DFT results

formula, space group, system, functional, remark, result
GaAs (F-43m) with Zn on 3.7% of the Ga sites (8.1×10²⁰ cm⁻³), -, "periodic array of neutral dopants, at the undoped r2SCAN lattice, no spin-orbit coupling", LAK on r²SCAN geometries, not checked against measurements, energy of the conduction valley at L relative to the band edge (undoped host) 0.272 eV; change on doping in the energy of the conduction valley at L relative to the band edge 0.008 eV
clean tantalum (110) surface, -, "HfCl4 adsorbed, 1.23 nm² cell, gas at 10 Pa", transition-state theory on optB88-vdW//r²SCAN+rVV10, not checked against measurements, "log10 of the equilibrium fractional coverage by the intact molecule, ignoring reactions (250 °C) 0.0"
cubic CRh3Sc, Pm-3m, r2SCAN structure, r²SCAN + Boltzmann transport with a constant mean free path, "this method missed its lab check; its Fermi surface is small, so slight doping could change this greatly; the bands' parts of the mean Hall coefficient nearly cancel, so unequal scattering could change even its sign", ordinary weak-field Hall coefficient at 295 K (negative if electron-like) 6.73 ×10⁻¹⁰ m³/C
gas-phase dissociation Hf(vinyl)Cl3⁺ → HfCl3⁺ + C2H3, -, -, ωB97M-V//ωB97X-D3(BJ), not checked against measurements, dissociation energy at 0 K 2.09 eV
"Si(100)-(2×1), with one H on each dimer atom", -, "band of the Si-H stretch of SiH bonded to three Si (one mode per cell) at the reacting site before the step Si-H* + Si(nPr)(OMe)3 → Si-Si(nPr)(OMe)2* + MeOH, 1.2 nm² cell", PBEsol, -, mean length of the stretching bonds 1.506 Å
gaseous WO2(OiPr)2, -, name: diisopropoxodioxotungsten, PBE0-D3(BJ)//ωB97X-D3(BJ), not checked against measurements, vertical ionization energy 10.05 eV; adiabatic ionization energy 9.58 eV; adiabatic electron affinity 0.78 eV; anion vertical detachment energy 2.09 eV
the gas-phase ion-pair formation e⁻ + iPrNH2 → NHiPr⁺ (rearranged) + H⁻ + e⁻, -, parent molecule: isopropylamine, B2GP-PLYP-D3(BJ)//ωB97X-D3(BJ), not checked against measurements, thermochemical threshold energy at 0 K 8.45 eV
surface reaction CHCHCHCHCC* + O* ⟶ CCHCHCHCC* + OH* on the Cu(111) slab, -, -, RPBE//rev-vdW-DF2, -, activation barrier from the separately adsorbed reactants 0.84 eV
"CH3NC(CH3)N adsorbate on RuAl(100), Al-terminated", -, -, r²SCAN+rVV10//rev-vdW-DF2, the same calculation in rev-vdW-DF2 missed its lab check; the program warned about an electronic state, "formation energy (against CH4(g), NH3(g) and H2(g)) 2.40 eV"
the gas-phase ion-pair formation e⁻ + ZrCl3(OSiH3) → ZrCl3⁻ + SiH3O⁺ (rearranged) + e⁻, -, -, r²SCAN-D4//ωB97X-D3(BJ), not checked against measurements; a ground state's spin is unsure, thermochemical threshold energy at 0 K 10.65 eV
oxygen vacancy in amorphous In–Ga–Zn–O (In:Ga:Zn = 3:2:1), -, mean over sites, DD-PBE0 + transition-state theory with r²SCAN prefactors, a learned potential made the glass; not checked against measurements, "log10 of the lowest-barrier hop's rate per second (charge +2, the vacancy moves, at 100 °C) 4.3; log10 of the lowest-barrier hop's rate per second (charge +2, the vacancy moves, at 250 °C) 6.7; log10 of the lowest-barrier hop's rate per second (charge +2, the vacancy moves, at 400 °C) 8.1"
LaNiO3(001)/Pca2_1-Hf0.5Zr0.5O2(001)/LaNiO3(001) heterostructure in short circuit with NiO2 electrode termination at both interfaces, -, "8 cation planes thick, ordered alloy, cubic perovskite LaNiO3 strained to fit the film, abrupt single-domain model, polarization counted from cubic fluorite", HSE06 band edges on the r²SCAN+rVV10 line-up, "this method missed its lab check; the electrode is strained by up to 6.2%; an electrode reconstructed; a band edge is near the Fermi level in r2SCAN+rVV10, so carriers may spill into the film", electron barrier (interface that the polarization points away from) 5.02 eV; electron barrier (interface that the polarization points toward) 4.63 eV; hole barrier (interface that the polarization points away from) 0.74 eV; hole barrier (interface that the polarization points toward) 1.14 eV
"AlN(10-10), with one NH2 on each top Al and one H on each top N", -, "band of the umbrella of CH3 bonded to N (mixed with the antisymmetric deformation of CH3 bonded to N; 6 modes per cell) at the reacting site after the step N-H* + Hf(NMe2)4 → N-Hf(NMe2)3* + HNMe2, 0.9 nm² cell", PBEsol, not checked against measurements; the product may have lower forms, "infrared intensity (per cell, field normal to the surface) 0.3 km/mol"
Pca2₁ Hf0.5Zr0.5O2 with La on 12.5% and Nb on 12.5% of the cation sites, -, "stress-free, one quasi-random Hf12Zr12La4Nb4O64 cell, uniform polarization reversal through the tetragonal structure", r²SCAN+rVV10, -, volume per cation site (at the transition state) 35.17 Å³; computed band gap (at the transition state) 3.61 eV
gaseous Mo(O)H2⁻, -, anion of: dihydridooxomolybdenum, ωB97M-V//ωB97X-D3(BJ), a ground state's spin is unsure, ground-state spin multiplicity 2
hexagonal AsIn, P63mc, extrinsic (extra-plane) stacking fault on (0001), PBEsol on r²SCAN geometries, -, step in an electron's potential energy across the fault (going towards the cation face) -0.022 eV